DFT results

r2SCAN+SOC gives C3 V1 Zr2 (#123) a ΔE<sub>f</sub> of -0.73 eV atom⁻¹.